PET-OMAD-S (machine-learned potential) predicts that orthorhombic TiWO5 (Amm2) (remark: without LO-TO splitting) has an ω_max(Γ) of 836 cm^-1.
GGA-PBEsol gives orthorhombic CuSi4 (Ccce) (with the lattice vectors of AuSi4) an average DOS within approximately ±0.4 eV of the Fermi level of 0.356 states/eV per atom.
GGA-PBEsol predicts that hexagonal InAlO3 (P6_3/mmc) (+1% equibiaxial strain in (0001)) has a lowest optical phonon frequency at Γ (imaginary shown as negative) of 91.98 cm^-1, an average high-frequency dielectric constant of 3.982, a direction-averaged n(0) of 1.996 and a birefringence n∥ − n⊥ relative to the optic axis of -0.053.
GGA-PBEsol gives CuZnSn2O6 (R3) (at 16 GPa) a theoretical energy gap of 0.00 eV.
GGA-PBE predicts that tetragonal Ti2CS2 (I4/mmm) (under 4 GPa) has a theoretical energy gap of 0.00 eV.
PBEsol+D3(BJ) predicts that trigonal ordered GaTe0.5Se0.5 (P-3m1) (+2.4% equibiaxial strain in (0001)) has an energy relative to the unstrained structure of 8.779 meV atom⁻¹ and a mean in-plane normal stress in the tension-positive convention of 2.011 GPa.
GGA-PBE gives CuAu-ordered Ga2PAs (P-4m2) an isotropic shear modulus μ (Hill approximation) of 45.93 GPa, an E_Hill of 112.7 GPa, an elastic modulus C11 of 138.1 GPa, an elastic modulus C12 of 21.12 GPa and an elastic modulus C13 of 46.66 GPa.
r²SCAN predicts that orthorhombic ordered Hf0.25Zr0.25Ti0.5Si (Pmmm) (under 12 GPa) has a lattice parameter along the a axis of 3.689 Å, a b of 4.211 Å, a c of 7.622 Å, a density of 6.701 g cm⁻³, a mean NN distance of 2.647 Å and a smallest first-neighbour distance of hafnium of 2.643 Å.
GGA-PBEsol gives rhombohedral ordered Cr2S1.5Se1.5 (R3) (+0.8% axial strain in the [0001] direction) a largest local magnetic moment (spin contribution) of 2.590 Bohr magnetons, an energy relative to the unstrained structure of 0.217 meV atom⁻¹ and a tension-positive uniaxial stress of 0.591 GPa.
PBE+D3 gives AlInSb2 (Ima2) a volume of 32.8 Å³/atom.
DFT-LDA gives SnNiPF (P4/mmm) (at 8 GPa) an average DOS within approximately ±0.2 eV of the Fermi level of 0.954 states/eV per atom, a ⟨vF⟩ of 2.411 10⁵ m/s, a spin polarisation near the Fermi level of -75.47 % and a largest local magnetic moment (spin contribution) of 0.624 Bohr magnetons.
GGA-PBE predicts that orthorhombic Lu2RhCoC2 (Pmmm) (-1.5% equibiaxial strain in (100)) has an average DOS within approximately ±0.2 eV of the Fermi level of 0.517 states/eV per atom.